## PdCu5Ag3 (Imm2)
MACE-MPA-0 (machine-learned potential) results
formation energy: 0.04 eV/atom